Relaxed structures from a DFT study of interstitial H at the (011) twin boundary in monoclinic HfO2

They can include metastable forms and reference structures, such as a clean host or a free molecule. Learned potentials proposed many of the starting structures, and made any amorphous part.

A periodic cell (HHf80O160, charge -1), relaxed in r2SCAN:
241
Lattice="-3.3708 10.3634 -10.4455 3.3708 10.3634 10.4455 14.469 0 5.2227" pbc="T T T"
O -1.839 10.744 -9.09
O 0.474 10.267 -8.168
Hf -1.104 11.382 -7.187
Hf 1.11 8.799 -6.755
O 2.844 9.866 -6.492
O -0.464 7.679 -5.776
O -0.468 12.856 -5.775
O 0.037 10.349 -5.557
O 5.15 10.352 -5.558
O 1.848 8.167 -4.848
O 1.842 13.344 -4.842
Hf 3.58 9.233 -4.582
Hf 8.685 9.228 -4.58
Hf 0.69 6.643 -4.157
Hf 0.674 11.82 -4.143
Hf 5.787 11.821 -4.141
O 2.424 5.58 -3.889
O 2.409 10.753 -3.881
O 7.524 10.754 -3.878
O -0.909 7.743 -3.159
O 4.216 7.761 -3.169
O 9.327 7.758 -3.167
O -0.909 12.932 -3.163
O 4.21 12.941 -3.165
O 9.323 12.941 -3.165
O -0.328 5.056 -2.965
O -0.402 10.254 -2.948
O 4.719 10.266 -2.947
O 9.828 10.259 -2.937
O -0.405 15.442 -2.944
O 4.704 15.448 -2.939
O 1.4 7.261 -2.234
O 6.52 7.272 -2.239
O 11.623 7.268 -2.214
O 1.401 12.448 -2.232
O 11.629 12.448 -2.225
O 6.519 12.454 -2.234
O 1.398 17.632 -2.229
Hf 3.143 6.2 -1.97
Hf 8.244 6.2 -1.986
Hf 3.141 11.385 -1.973
Hf 8.252 11.386 -1.968
Hf 3.13 16.565 -1.962
Hf 0.262 3.578 -1.525
Hf 0.246 8.795 -1.526
Hf 5.352 8.795 -1.533
Hf 10.461 8.799 -1.523
Hf 0.233 13.971 -1.532
Hf 5.349 13.975 -1.53
Hf 10.464 13.977 -1.531
O 1.984 4.67 -1.267
O 7.088 4.678 -1.267
O 1.977 9.857 -1.272
O 7.09 9.859 -1.264
O 12.195 9.851 -1.253
O 1.964 15.042 -1.264
O 7.08 15.046 -1.267
O 3.783 2.487 -0.553
O 3.784 7.671 -0.557
O 8.896 7.663 -0.562
O 3.773 12.856 -0.556
O 8.889 12.856 -0.554
O 3.774 18.036 -0.547
O 4.289 5.165 -0.333
O 9.402 5.158 -0.348
O 4.282 10.348 -0.337
O 9.394 10.344 -0.325
O 4.272 15.528 -0.331
O 9.388 15.531 -0.336
O 0.981 2.962 0.381
O 6.086 2.981 0.38
O 0.975 8.162 0.378
O 6.095 8.155 0.378
O 11.183 8.16 0.443
O 0.964 13.339 0.378
O 6.082 13.341 0.376
O 11.191 13.35 0.384
O 0.967 18.521 0.384
O 6.082 18.527 0.382
Hf 2.711 4.046 0.644
Hf 7.814 4.04 0.639
Hf 2.709 9.227 0.641
Hf 7.816 9.232 0.645
Hf 2.696 14.41 0.643
Hf 7.813 14.414 0.64
Hf 12.929 14.41 0.643
Hf 2.7 19.591 0.647
Hf 12.932 9.229 0.65
Hf 10.015 6.597 1.024
Hf 4.915 1.455 1.085
Hf 4.916 6.638 1.079
Hf 4.906 11.822 1.073
Hf 10.027 11.827 1.08
Hf 4.912 17.001 1.081
Hf 10.028 17.002 1.079
O 1.541 5.566 1.345
O 6.666 5.578 1.345
O 1.533 10.747 1.339
O 6.642 10.752 1.342
O 11.766 10.765 1.335
O 6.646 15.934 1.344
O 11.761 15.935 1.343
O 11.784 5.574 1.369
O 1.53 15.933 1.35
O 3.341 2.574 2.061
O 8.465 2.581 2.052
O 3.342 7.757 2.056
O 8.523 7.771 2.066
O 3.332 12.94 2.054
O 8.448 12.949 2.058
O 3.338 18.121 2.06
O 8.454 18.123 2.055
O 3.851 5.082 2.279
O 8.992 5.099 2.279
O 3.84 10.265 2.277
O 8.944 10.29 2.28
O 3.837 15.449 2.276
O 8.954 15.451 2.276
O 5.653 2.094 2.988
O 10.776 2.1 2.982
O 5.653 7.278 2.987
O 10.748 12.435 3.002
O 5.635 12.457 2.985
O 5.645 17.634 2.991
O 10.76 17.635 2.989
O 10.713 7.13 3.132
Hf 2.267 11.382 3.249
Hf 7.358 11.404 3.246
Hf 12.491 11.38 3.246
Hf 7.383 1.022 3.252
Hf 12.658 6.142 3.252
Hf 2.273 6.2 3.254
Hf 7.371 6.202 3.252
Hf 2.266 16.57 3.257
Hf 7.379 16.568 3.252
Hf 12.492 16.567 3.253
H 10.326 6.373 3.614
Hf 4.479 3.61 3.695
Hf 9.594 3.597 3.694
Hf 4.476 8.794 3.691
Hf 9.521 8.88 3.728
Hf 4.473 13.982 3.689
Hf 9.59 13.978 3.69
Hf 9.594 19.159 3.689
O 11.331 9.8 3.906
O 11.328 15.037 3.949
O 6.215 4.683 3.958
O 11.322 4.723 3.963
O 6.215 9.865 3.958
O 6.213 15.042 3.953
O 11.326 20.229 3.956
O 8.017 2.497 4.668
O 13.131 2.491 4.671
O 13.142 7.649 4.668
O 2.9 7.674 4.668
O 7.999 7.681 4.672
O 13.128 12.85 4.664
O 2.904 12.856 4.663
O 8.017 12.852 4.671
O 8.021 18.038 4.664
O 13.131 18.037 4.669
O 13.67 5.147 4.886
O 3.403 5.167 4.891
O 8.531 5.186 4.886
O 3.404 10.348 4.887
O 8.521 10.349 4.889
O 13.617 10.34 4.88
O 3.406 15.533 4.88
O 8.519 15.528 4.884
O 13.631 15.53 4.888
O 10.329 2.982 5.597
O 5.204 8.161 5.603
O 10.304 8.167 5.602
O 5.21 13.343 5.6
O 10.322 13.348 5.601
O 10.324 18.525 5.599
Hf 6.947 4.05 5.864
Hf 12.059 4.051 5.867
Hf 6.929 9.223 5.875
Hf 12.054 9.209 5.858
Hf 6.945 14.409 5.864
Hf 12.06 14.408 5.86
Hf 14.268 1.453 6.31
Hf 4.04 6.635 6.305
Hf 9.14 6.645 6.329
Hf 14.279 6.639 6.312
Hf 4.045 11.815 6.296
Hf 9.162 11.829 6.31
Hf 14.267 11.811 6.297
Hf 9.152 17.002 6.297
Hf 14.267 17 6.305
O 10.893 10.748 6.547
O 5.775 5.57 6.57
O 10.883 5.573 6.568
O 5.778 10.749 6.569
O 10.891 15.934 6.558
O 2.465 7.754 7.281
O 7.564 7.76 7.295
O 12.686 7.755 7.279
O 2.48 12.931 7.273
O 7.584 12.939 7.282
O 12.695 12.933 7.272
O 13.193 5.082 7.496
O 2.973 10.262 7.501
O 8.085 10.265 7.5
O 13.193 10.26 7.496
O 8.093 15.447 7.498
O 13.195 15.442 7.494
O 9.883 7.272 8.222
O 15.003 7.269 8.211
O 4.786 12.436 8.209
O 15.001 12.447 8.205
O 9.894 12.454 8.208
Hf 11.622 6.204 8.476
Hf 6.517 11.378 8.48
Hf 11.625 11.38 8.47
Hf 3.606 8.793 8.917
Hf 8.718 8.796 8.921
Hf 13.835 8.793 8.913
Hf 8.719 13.977 8.914
Hf 13.837 13.965 8.901
O 15.568 4.68 9.178
O 5.342 9.859 9.183
O 10.454 9.863 9.175
O 15.568 9.862 9.177
O 15.565 15.044 9.181
O 12.259 7.676 9.89
O 12.263 12.853 9.883
O 7.649 10.345 10.115
O 12.762 10.348 10.108
O 14.566 8.161 10.821
O 14.568 13.341 10.816
Hf 11.188 9.229 11.087
Hf 16.301 9.225 11.087
Hf 16.302 14.403 11.08
Hf 13.404 11.816 11.521
O 15.135 10.75 11.789
O 10.024 10.755 11.788
O 12.332 10.27 12.72
Hf 15.869 11.383 13.699
O 17.003 10.347 15.339

A periodic cell (HHf80O160, charge -1), relaxed in r2SCAN:
241
Lattice="-3.3708 10.3634 -10.4455 3.3708 10.3634 10.4455 14.469 0 5.2227" pbc="T T T"
O -1.831 10.729 -9.059
O 0.52 10.235 -8.167
Hf -0.98 11.279 -7.164
Hf 1.138 8.75 -6.74
O 2.853 9.847 -6.483
O -0.465 7.665 -5.768
O -0.465 12.814 -5.776
O 0.064 10.31 -5.542
O 5.159 10.339 -5.549
O 1.855 8.136 -4.838
O 1.843 13.332 -4.843
Hf 3.584 9.222 -4.572
Hf 8.687 9.217 -4.58
Hf 0.673 6.624 -4.133
Hf 0.68 11.813 -4.126
Hf 5.791 11.812 -4.134
O 2.408 5.557 -3.872
O 2.412 10.739 -3.872
O 7.541 10.748 -3.87
O -0.901 7.747 -3.157
O 4.217 7.749 -3.161
O 9.335 7.765 -3.162
O -0.911 12.928 -3.162
O 4.215 12.929 -3.162
O 9.397 12.931 -3.137
O -0.396 5.073 -2.935
O -0.401 10.253 -2.938
O 4.723 10.256 -2.939
O 9.875 10.289 -2.938
O -0.408 15.434 -2.944
O 4.71 15.437 -2.94
O 11.77 12.58 -2.256
O 1.409 7.263 -2.228
O 6.524 7.264 -2.229
O 11.646 7.286 -2.235
O 1.406 12.445 -2.231
O 6.53 12.451 -2.229
O 1.404 17.624 -2.239
Hf 3.146 6.201 -1.971
Hf 8.257 6.199 -1.963
Hf 3.145 11.374 -1.963
Hf 8.253 11.37 -1.962
Hf 3.138 16.555 -1.97
Hf 0.241 3.606 -1.525
Hf 0.24 8.784 -1.522
Hf 5.353 8.785 -1.524
Hf 10.467 8.793 -1.522
Hf 0.236 13.967 -1.527
Hf 5.349 13.965 -1.526
Hf 10.345 14.045 -1.459
O 1.976 4.673 -1.265
O 7.094 4.673 -1.266
O 1.969 9.855 -1.259
O 7.087 9.852 -1.262
O 1.967 15.038 -1.261
O 7.086 15.034 -1.256
O 12.186 9.907 -1.24
O 3.788 2.49 -0.558
O 3.777 7.667 -0.55
O 8.896 7.671 -0.551
O 3.771 18.031 -0.554
O 3.768 12.847 -0.55
O 8.848 12.845 -0.531
O 4.293 5.165 -0.343
O 9.395 5.161 -0.329
O 4.276 10.339 -0.327
O 9.387 10.344 -0.323
O 4.273 15.523 -0.329
O 9.378 15.53 -0.316
O 0.986 2.956 0.393
O 6.089 2.977 0.379
O 0.972 8.147 0.386
O 6.085 8.153 0.384
O 11.204 8.152 0.378
O 0.969 13.333 0.381
O 6.066 13.339 0.391
O 11.179 13.324 0.367
O 0.972 18.509 0.369
O 6.079 18.517 0.384
Hf 2.731 4.05 0.619
Hf 7.824 4.042 0.647
Hf 2.703 9.218 0.648
Hf 2.703 14.4 0.647
Hf 12.924 14.387 0.642
Hf 2.7 19.575 0.64
Hf 7.816 9.22 0.651
Hf 12.931 9.217 0.662
Hf 7.79 14.398 0.668
Hf 4.93 1.456 1.073
Hf 4.919 6.631 1.085
Hf 10.032 6.63 1.086
Hf 4.909 11.807 1.087
Hf 10.021 11.806 1.1
Hf 4.912 16.99 1.08
Hf 10.029 17.006 1.097
O 1.534 5.546 1.347
O 6.654 5.563 1.346
O 1.534 10.742 1.349
O 6.648 10.744 1.35
O 11.752 15.911 1.34
O 11.765 5.56 1.355
O 11.758 10.737 1.361
O 1.532 15.923 1.353
O 6.642 15.925 1.356
O 3.325 2.563 2.061
O 8.458 2.569 2.059
O 3.336 7.741 2.061
O 8.456 7.747 2.061
O 3.336 12.928 2.064
O 8.443 12.929 2.076
O 3.347 18.107 2.059
O 8.45 18.114 2.067
O 3.85 5.067 2.271
O 8.964 5.074 2.281
O 3.838 10.251 2.282
O 8.95 10.254 2.288
O 3.839 15.437 2.284
O 8.95 15.438 2.289
H 1.267 2.956 2.744
O 5.642 2.073 2.99
O 10.765 2.084 2.988
O 5.647 7.259 2.993
O 10.765 7.264 2.994
O 5.642 12.44 2.998
O 10.761 12.446 2.996
O 5.655 17.61 2.994
O 10.763 17.628 2.993
Hf 2.268 6.187 3.25
Hf 7.385 1.012 3.258
Hf 7.383 6.191 3.256
Hf 12.495 6.192 3.264
Hf 2.267 11.375 3.258
Hf 7.376 11.374 3.263
Hf 12.495 11.375 3.263
Hf 2.268 16.558 3.26
Hf 7.389 16.552 3.266
Hf 12.495 16.553 3.254
Hf 4.484 3.601 3.699
Hf 9.596 3.604 3.698
Hf 4.478 8.78 3.696
Hf 9.593 8.783 3.699
Hf 4.479 13.965 3.696
Hf 9.592 13.965 3.7
Hf 9.59 19.152 3.697
O 6.217 4.666 3.956
O 11.333 4.669 3.972
O 6.21 9.85 3.961
O 11.324 9.855 3.965
O 6.215 15.03 3.962
O 11.325 15.036 3.961
O 11.329 20.217 3.96
O 8.027 2.481 4.672
O 13.142 2.472 4.672
O 2.905 7.656 4.667
O 8.018 7.663 4.67
O 13.135 7.661 4.675
O 2.905 12.847 4.673
O 8.019 12.845 4.678
O 13.131 12.849 4.674
O 8.026 18.027 4.676
O 13.132 18.029 4.667
O 3.392 5.146 4.883
O 13.642 5.148 4.903
O 8.525 5.155 4.891
O 3.407 10.338 4.891
O 8.517 10.336 4.896
O 13.632 10.338 4.895
O 3.406 15.519 4.897
O 8.521 15.519 4.897
O 13.632 15.523 4.893
O 10.34 2.963 5.608
O 5.208 8.147 5.603
O 10.325 8.148 5.606
O 5.212 13.33 5.606
O 10.327 13.334 5.608
O 10.33 18.519 5.607
Hf 6.949 4.036 5.868
Hf 12.06 4.042 5.879
Hf 6.94 9.218 5.869
Hf 12.057 9.221 5.87
Hf 6.945 14.399 5.871
Hf 12.06 14.403 5.87
Hf 14.262 1.418 6.251
Hf 4.04 6.621 6.301
Hf 9.146 6.63 6.302
Hf 14.269 6.629 6.311
Hf 4.043 11.81 6.306
Hf 9.157 11.808 6.307
Hf 14.271 11.811 6.308
Hf 9.162 16.991 6.309
Hf 14.274 16.994 6.307
O 5.772 5.554 6.568
O 10.881 5.562 6.572
O 5.774 10.74 6.575
O 10.89 10.741 6.573
O 10.899 15.93 6.57
O 2.465 7.742 7.277
O 7.573 7.75 7.281
O 12.692 7.755 7.287
O 2.472 12.931 7.284
O 7.585 12.93 7.283
O 12.697 12.934 7.285
O 13.181 5.093 7.514
O 2.969 10.252 7.498
O 8.08 10.259 7.506
O 13.198 10.259 7.506
O 8.091 15.44 7.499
O 13.203 15.447 7.505
O 14.997 7.249 8.224
O 9.873 7.266 8.216
O 4.776 12.446 8.218
O 9.892 12.443 8.216
O 15.003 12.446 8.217
Hf 11.596 6.216 8.476
Hf 6.509 11.378 8.479
Hf 11.625 11.374 8.481
Hf 3.609 8.774 8.905
Hf 8.714 8.792 8.919
Hf 13.834 8.784 8.918
Hf 8.733 13.97 8.908
Hf 13.836 13.969 8.917
O 15.557 4.634 9.151
O 15.57 9.848 9.178
O 5.334 9.861 9.188
O 10.454 9.852 9.182
O 15.566 15.042 9.187
O 12.258 7.666 9.898
O 12.264 12.848 9.893
O 7.644 10.344 10.116
O 12.762 10.338 10.114
O 14.567 8.152 10.828
O 14.569 13.333 10.825
Hf 11.186 9.22 11.091
Hf 16.303 9.217 11.086
Hf 16.3 14.402 11.093
Hf 13.397 11.812 11.526
O 15.132 10.741 11.788
O 10.028 10.751 11.787
O 12.33 10.258 12.727
Hf 15.86 11.374 13.688
O 17.012 10.334 15.325

A periodic cell (HHf80O160, charge -1), relaxed in r2SCAN:
241
Lattice="-3.3708 10.3634 -10.4455 3.3708 10.3634 10.4455 14.469 0 5.2227" pbc="T T T"
O -1.817 10.76 -9.089
O 0.491 10.271 -8.155
Hf -1.085 11.398 -7.179
Hf 1.119 8.796 -6.74
O 2.851 9.875 -6.473
O -0.455 7.683 -5.761
O -0.455 12.864 -5.758
O 5.157 10.34 -5.531
O 0.061 10.361 -5.542
O 1.852 8.166 -4.831
O 1.855 13.341 -4.826
Hf 3.584 9.228 -4.56
Hf 8.698 9.231 -4.571
Hf 0.685 6.644 -4.128
Hf 0.691 11.828 -4.12
Hf 5.787 11.796 -4.095
O 2.418 5.577 -3.866
O 7.529 10.743 -3.85
O 2.424 10.754 -3.855
O 9.339 7.765 -3.162
O -0.894 7.766 -3.147
O 4.225 7.761 -3.148
O -0.889 12.942 -3.145
O 4.22 12.94 -3.129
O 9.338 12.943 -3.143
O -0.38 5.083 -2.929
O -0.38 10.27 -2.928
O 4.724 10.262 -2.918
O 9.845 10.276 -2.938
O 4.717 15.449 -2.904
O -0.391 15.451 -2.923
O 1.417 7.273 -2.217
O 6.532 7.274 -2.224
O 11.639 7.275 -2.208
O 6.527 12.447 -2.199
O 1.418 12.456 -2.209
O 11.647 12.459 -2.217
O 1.415 17.638 -2.213
Hf 3.152 6.208 -1.956
Hf 8.261 6.212 -1.967
Hf 3.149 11.387 -1.941
Hf 8.267 11.391 -1.948
Hf 3.147 16.569 -1.941
Hf 0.256 3.611 -1.512
Hf 0.252 8.798 -1.512
Hf 5.366 8.792 -1.509
Hf 10.489 8.826 -1.543
Hf 0.247 13.979 -1.51
Hf 5.363 13.977 -1.501
Hf 10.481 13.98 -1.509
O 1.994 4.683 -1.251
O 7.081 4.674 -1.282
O 12.226 9.874 -1.259
O 1.987 9.86 -1.245
O 7.098 9.864 -1.244
O 1.98 15.047 -1.241
O 7.097 15.045 -1.245
O 8.922 7.695 -0.572
O 3.778 2.489 -0.546
O 3.801 7.667 -0.532
O 3.788 12.855 -0.526
O 8.904 12.862 -0.534
O 3.789 18.04 -0.534
O 4.314 5.162 -0.316
O 9.374 5.172 -0.277
O 4.296 10.344 -0.31
O 9.41 10.356 -0.322
O 4.287 15.531 -0.306
O 9.404 15.537 -0.316
O 0.986 2.986 0.395
O 6.08 2.963 0.356
O 6.119 8.134 0.393
O 0.986 8.162 0.395
O 11.225 8.209 0.387
O 0.979 13.344 0.4
O 6.096 13.346 0.406
O 11.21 13.351 0.399
O 0.978 18.526 0.4
O 6.092 18.537 0.399
Hf 7.772 3.999 0.581
Hf 2.721 4.053 0.657
Hf 2.718 9.23 0.663
Hf 7.833 9.24 0.659
Hf 12.972 9.254 0.658
Hf 2.712 14.414 0.666
Hf 7.831 14.415 0.662
Hf 12.944 14.417 0.663
Hf 2.711 19.592 0.659
Hf 10.077 6.708 0.996
Hf 4.909 1.445 1.095
Hf 4.942 6.63 1.096
Hf 4.925 11.823 1.102
Hf 10.045 11.826 1.097
Hf 4.928 17.006 1.099
Hf 10.041 17.008 1.098
O 11.789 5.602 1.341
O 6.751 5.548 1.409
O 1.557 5.574 1.364
O 6.657 10.748 1.364
O 1.546 10.753 1.362
O 11.786 10.766 1.354
O 1.545 15.937 1.367
O 6.665 15.944 1.359
O 11.774 15.941 1.361
O 3.353 2.582 2.071
O 8.488 2.682 2.087
O 3.372 7.753 2.065
O 8.493 7.758 2.051
O 3.35 12.943 2.078
O 8.467 12.943 2.074
O 3.351 18.126 2.075
O 8.47 18.139 2.073
O 3.874 5.086 2.295
O 3.849 10.269 2.298
O 8.971 10.271 2.291
O 3.854 15.453 2.298
O 8.968 15.454 2.293
O 9.18 5.231 2.496
O 5.666 2.11 2.992
O 10.776 2.065 3.02
H 9.828 5.783 3.033
O 10.743 7.211 3.022
O 5.653 7.275 3.011
O 10.77 12.447 3.013
O 5.656 12.453 3.011
O 5.661 17.642 3.006
O 10.769 17.638 3.008
Hf 7.379 1.022 3.275
Hf 2.287 6.205 3.271
Hf 7.34 6.228 3.322
Hf 12.54 6.2 3.271
Hf 2.276 11.39 3.271
Hf 7.391 11.387 3.269
Hf 12.507 11.387 3.269
Hf 2.28 16.572 3.272
Hf 7.394 16.572 3.268
Hf 12.502 16.569 3.272
Hf 4.488 3.614 3.716
Hf 4.48 8.809 3.715
Hf 9.599 8.802 3.704
Hf 4.488 13.979 3.708
Hf 9.604 13.978 3.706
Hf 9.603 19.167 3.708
Hf 9.63 3.526 3.792
O 6.219 4.689 3.997
O 11.343 4.677 3.986
O 11.348 9.837 3.95
O 6.225 9.861 3.973
O 6.224 15.049 3.968
O 11.34 15.041 3.97
O 11.342 20.227 3.968
O 8.023 2.471 4.714
O 13.146 2.494 4.687
O 2.913 7.682 4.683
O 8.026 7.681 4.686
O 13.148 7.67 4.683
O 2.911 12.862 4.686
O 8.03 12.855 4.682
O 13.143 12.856 4.685
O 8.028 18.04 4.683
O 13.145 18.038 4.681
O 3.419 5.174 4.91
O 8.521 5.161 4.947
O 13.657 5.169 4.908
O 8.536 10.344 4.899
O 13.643 10.348 4.903
O 3.418 10.354 4.904
O 3.415 15.536 4.905
O 8.533 15.532 4.9
O 13.643 15.53 4.912
O 10.353 2.953 5.647
O 5.226 8.158 5.615
O 10.336 8.155 5.611
O 5.22 13.348 5.616
O 10.334 13.347 5.617
O 10.336 18.528 5.612
Hf 6.956 4.049 5.91
Hf 12.091 4.055 5.896
Hf 6.955 9.233 5.885
Hf 12.07 9.221 5.876
Hf 6.953 14.417 5.872
Hf 12.068 14.41 5.882
Hf 14.286 1.464 6.319
Hf 4.053 6.642 6.324
Hf 9.17 6.638 6.338
Hf 14.29 6.643 6.325
Hf 4.053 11.826 6.317
Hf 9.169 11.819 6.312
Hf 14.28 11.819 6.318
Hf 9.167 17.006 6.311
Hf 14.28 17.002 6.32
O 5.785 5.57 6.596
O 10.901 5.563 6.593
O 10.903 10.749 6.57
O 5.785 10.753 6.581
O 10.908 15.944 6.574
O 2.479 7.76 7.295
O 7.591 7.759 7.301
O 12.708 7.756 7.296
O 2.48 12.944 7.296
O 7.587 12.94 7.286
O 12.708 12.941 7.294
O 13.215 5.087 7.52
O 2.986 10.265 7.513
O 8.095 10.268 7.514
O 13.207 10.264 7.514
O 8.093 15.45 7.505
O 13.208 15.451 7.531
O 9.902 7.273 8.237
O 15.021 7.277 8.23
O 4.786 12.452 8.227
O 9.899 12.453 8.216
O 15.009 12.456 8.233
Hf 11.638 6.205 8.499
Hf 6.514 11.379 8.49
Hf 11.632 11.379 8.48
Hf 3.617 8.793 8.93
Hf 8.731 8.797 8.932
Hf 13.847 8.796 8.931
Hf 8.701 13.966 8.895
Hf 13.85 13.975 8.932
O 15.585 4.686 9.197
O 5.351 9.86 9.195
O 10.466 9.865 9.192
O 15.58 9.866 9.195
O 15.573 15.05 9.196
O 12.27 7.681 9.909
O 12.266 12.85 9.9
O 7.658 10.347 10.126
O 12.775 10.356 10.13
O 14.577 8.167 10.841
O 14.571 13.355 10.847
Hf 11.199 9.238 11.102
Hf 16.31 9.232 11.103
Hf 16.311 14.418 11.104
Hf 13.414 11.826 11.547
O 10.039 10.776 11.801
O 15.146 10.763 11.801
O 12.335 10.297 12.743
Hf 15.897 11.379 13.718
O 17.02 10.351 15.349

A periodic cell (HHf80O160, charge -1), relaxed in r2SCAN:
241
Lattice="-3.3708 10.3634 -10.4455 3.3708 10.3634 10.4455 14.469 0 5.2227" pbc="T T T"
O -1.843 10.735 -9.112
O 0.463 10.248 -8.18
Hf -1.111 11.367 -7.205
Hf 1.102 8.777 -6.767
O 2.834 9.847 -6.5
O -0.473 7.661 -5.79
O -0.474 12.834 -5.788
O 0.029 10.329 -5.569
O 5.142 10.331 -5.573
O 1.838 8.139 -4.86
O 1.837 13.318 -4.861
Hf 3.569 9.21 -4.596
Hf 8.679 9.213 -4.59
Hf 0.667 6.622 -4.156
Hf 0.665 11.802 -4.156
Hf 5.782 11.804 -4.164
O 2.395 5.544 -3.886
O 2.4 10.732 -3.889
O 7.512 10.735 -3.889
O -0.908 7.742 -3.182
O 4.205 7.742 -3.179
O 9.313 7.745 -3.17
O -0.907 12.921 -3.176
O 4.213 12.928 -3.195
O 9.321 12.925 -3.184
O -0.409 5.069 -2.957
O -0.408 10.25 -2.96
O 4.711 10.251 -2.967
O 9.818 10.252 -2.955
O 4.714 15.444 -2.973
O -0.411 15.421 -2.944
O 6.514 12.447 -2.255
O 1.401 7.257 -2.248
O 6.512 7.265 -2.243
O 11.619 7.254 -2.237
O 1.403 12.44 -2.247
O 11.626 12.438 -2.249
O 1.392 17.608 -2.223
Hf 3.131 6.18 -1.987
Hf 8.243 6.188 -1.98
Hf 3.138 11.374 -1.995
Hf 8.245 11.374 -1.985
Hf 3.135 16.558 -1.978
Hf 0.222 8.775 -1.556
Hf 5.362 13.996 -1.586
Hf 10.458 13.958 -1.551
Hf 0.23 3.596 -1.546
Hf 5.345 8.787 -1.548
Hf 10.453 8.78 -1.54
Hf 0.232 13.952 -1.533
O 1.963 4.666 -1.277
O 7.075 4.669 -1.276
O 1.962 9.844 -1.287
O 12.187 9.849 -1.277
O 7.07 9.86 -1.268
O 1.959 15.037 -1.268
O 7.097 15.047 -1.292
O 3.769 2.478 -0.567
O 3.773 7.658 -0.57
O 8.872 7.663 -0.561
O 8.886 12.845 -0.575
O 3.782 12.888 -0.605
O 3.771 18.029 -0.565
O 4.267 10.374 -0.364
O 4.282 15.525 -0.357
O 4.268 5.153 -0.343
O 9.385 5.153 -0.347
O 9.377 10.335 -0.343
O 9.402 15.524 -0.349
O 6.116 13.358 0.322
O 0.965 2.959 0.361
O 6.076 2.962 0.365
O 0.965 8.142 0.357
O 11.185 8.148 0.367
O 6.057 8.153 0.377
O 0.983 13.307 0.373
O 11.185 13.325 0.365
O 0.96 18.511 0.374
O 6.083 18.506 0.363
Hf 2.697 4.027 0.629
Hf 7.811 4.029 0.628
Hf 2.698 9.172 0.581
Hf 7.806 9.208 0.631
Hf 12.919 9.215 0.629
Hf 2.689 14.42 0.624
Hf 7.847 14.419 0.624
Hf 12.916 14.386 0.633
Hf 2.696 19.575 0.632
Hf 4.912 11.945 0.98
Hf 4.91 1.439 1.068
Hf 4.907 6.61 1.077
Hf 10.023 6.623 1.068
Hf 10.017 11.805 1.068
Hf 4.914 16.989 1.067
Hf 10.029 16.992 1.072
O 1.528 5.549 1.333
O 6.645 5.556 1.333
O 11.757 5.559 1.329
O 11.75 10.734 1.336
O 1.522 15.924 1.337
O 6.647 15.914 1.332
O 11.762 15.919 1.337
O 1.637 10.73 1.37
O 6.551 10.686 1.363
O 3.334 2.557 2.045
O 8.446 2.559 2.042
O 8.448 7.742 2.044
H 5.073 10.037 1.985
O 3.333 12.909 2.026
O 8.437 12.922 2.036
O 3.334 18.102 2.046
O 8.448 18.105 2.047
O 3.333 7.734 2.062
O 4.095 10.155 2.202
O 3.836 5.065 2.268
O 8.953 5.067 2.261
O 8.918 10.257 2.26
O 3.83 15.427 2.263
O 8.957 15.431 2.266
O 5.645 12.471 2.931
O 5.641 2.074 2.975
O 10.753 2.073 2.978
O 5.646 7.238 2.993
O 10.753 7.259 2.977
O 10.752 12.436 2.977
O 5.643 17.619 2.975
O 10.751 17.614 2.986
Hf 7.373 1.005 3.239
Hf 2.252 6.175 3.244
Hf 7.388 6.18 3.244
Hf 12.485 6.188 3.24
Hf 7.359 11.371 3.25
Hf 12.489 11.371 3.243
Hf 2.259 16.555 3.244
Hf 7.377 16.552 3.241
Hf 2.252 11.385 3.261
Hf 12.483 16.549 3.254
Hf 4.471 3.592 3.681
Hf 9.588 3.595 3.676
Hf 9.584 8.783 3.679
Hf 4.477 13.967 3.682
Hf 9.587 13.957 3.682
Hf 9.587 19.143 3.679
Hf 4.47 8.678 3.795
O 6.205 4.664 3.943
O 11.321 4.664 3.939
O 11.324 9.851 3.944
O 6.206 15.036 3.949
O 11.323 15.02 3.949
O 11.321 20.209 3.944
O 6.184 9.844 3.967
O 8.016 2.476 4.649
O 13.126 2.478 4.654
O 2.873 7.624 4.704
O 8.012 7.661 4.656
O 13.128 7.658 4.651
O 2.898 12.847 4.657
O 8.012 12.838 4.654
O 13.139 12.83 4.664
O 8.014 18.021 4.656
O 13.122 18.019 4.669
O 3.395 5.134 4.887
O 8.515 5.153 4.872
O 13.627 5.151 4.875
O 3.408 10.325 4.86
O 8.513 10.335 4.879
O 13.65 10.33 4.883
O 3.401 15.518 4.878
O 8.517 15.513 4.877
O 13.63 15.509 4.886
O 10.32 2.965 5.586
O 5.211 8.112 5.633
O 10.32 8.154 5.583
O 5.219 13.31 5.573
O 10.325 13.322 5.588
O 10.318 18.508 5.59
Hf 6.935 4.032 5.844
Hf 12.052 4.034 5.85
Hf 6.953 9.219 5.864
Hf 12.059 9.216 5.851
Hf 6.944 14.393 5.852
Hf 12.058 14.391 5.858
Hf 14.266 1.439 6.289
Hf 4.016 6.587 6.332
Hf 9.156 6.63 6.285
Hf 14.263 6.616 6.289
Hf 4.039 11.803 6.29
Hf 9.157 11.805 6.295
Hf 14.289 11.787 6.301
Hf 9.152 16.985 6.292
Hf 14.258 16.989 6.298
O 10.891 5.563 6.544
O 5.764 5.538 6.57
O 5.765 10.724 6.564
O 10.895 10.736 6.558
O 10.883 15.915 6.558
O 2.452 7.742 7.294
O 7.576 7.743 7.272
O 12.698 7.746 7.26
O 2.46 12.922 7.267
O 7.578 12.921 7.268
O 12.723 12.916 7.265
O 13.197 5.07 7.482
O 2.961 10.25 7.489
O 13.214 10.246 7.487
O 8.08 10.251 7.491
O 8.077 15.43 7.49
O 13.186 15.43 7.494
O 9.891 7.266 8.19
O 14.999 7.253 8.201
O 4.772 12.442 8.192
O 9.894 12.442 8.198
O 15.01 12.412 8.233
Hf 11.628 6.203 8.455
Hf 6.502 11.368 8.466
Hf 11.628 11.367 8.463
Hf 3.599 8.778 8.91
Hf 8.721 8.78 8.905
Hf 13.836 8.779 8.908
Hf 8.718 13.956 8.902
Hf 13.828 13.964 8.908
O 15.561 4.655 9.167
O 5.332 9.848 9.17
O 15.568 9.843 9.177
O 10.452 9.852 9.168
O 15.568 15.021 9.161
O 12.256 7.663 9.879
O 12.249 12.845 9.877
O 7.64 10.334 10.101
O 12.755 10.337 10.102
O 14.559 8.151 10.822
O 14.559 13.333 10.816
Hf 11.186 9.214 11.075
Hf 16.289 9.215 11.09
Hf 16.296 14.397 11.078
Hf 13.392 11.807 11.512
O 10.011 10.733 11.779
O 15.125 10.741 11.78
O 12.318 10.25 12.711
Hf 15.858 11.372 13.689
O 16.995 10.332 15.324
